First-principles data

Within detailed balance with unit sticking on RPBE//rev-vdW-DF2, MoCl3 on Mo(110) (remark: the same calculation in rev-vdW-DF2 missed its lab check on binding energies; some starts fell apart, so it may be short-lived) is found to have a common logarithm of the desorption rate coefficient k_des in s⁻¹ at 200 °C of -15.0, a common logarithm of the desorption rate coefficient k_des in s⁻¹ at 300 °C of -9.2 and a common logarithm of the desorption rate coefficient k_des in s⁻¹ at 400 °C of -5.2.
Within detailed balance with unit sticking on rev-vdW-DF2, CH2CHOH on Ru(0001) (remark: this method missed its lab check on binding energies) is found to have a common logarithm of the desorption rate coefficient k_des in s⁻¹ at 200 °C of 1.7, a common logarithm of the desorption rate coefficient k_des in s⁻¹ at 300 °C of 4.5 and a common logarithm of the desorption rate coefficient k_des in s⁻¹ at 400 °C of 6.5.